Simulation summary

- MnZnF₄ (space group P2₁/c), (010) face, 9.6 Å film: HSE06 (remark: not the ground state) total magnetic moment per atom 0.8 Bohr magnetons per atom